DFT results

ordered Ge0.5Si0.5O2 (space group Cmmm, No. 65) was studied in TASK, where its calculated band-gap energy equals 4.89 eV.